Computed values

Crystal, Space group, Case, Functional, Remark, Magnetic moment per atom [μB/atom]
CoIr3Si2, No. 26, "(110) facet, 3.5-Å-thick slab", HSE, -, 0.49
GdLiS2, No. 166, -, r²SCAN, -, 1.75
VTiZrHfTe8, No. 8, -, rev-vdW-DF2, -, 0.11
Ni2PdPtFe2, No. 123, -, LDA, -, 1.24
MnNbTaB4, No. 44, "(010) facet, 8.0-Å-thick slab", GGA-PBEsol, -, 0.27
CoNi2RuCu3, Imm2, -, r²SCAN, -, 0.53
ZnAuNi2, -, "(100)-oriented slab, slab thickness of about 8 Å, indexed in the ordered cell, Au atoms nearest the surface replaced with Ag", HSE, "doubtful: the run may have ended in a false, metastable or unconverged electronic or spin state", 0.23
Co5Si, No. 123, "(101) facet, 7.4-Å-thick slab", GGA-PBEsol, -, 1.13